Calculated properties

Al4 W1 (Cm), (010) plane strained biaxially by -1%
functional: PBE
energy relative to the unstrained cell: 2.755 meV/atom
mean in-plane stress, positive in tension: -2.723 GPa

LaLuO3 (lanthanum lutetium oxide) (P3m1), ε_[0001] = +0.8%, uniaxial
functional: PBE
energy relative to the unstrained cell: 0.253 meV/atom
uniaxial stress, positive in tension: 0.852 GPa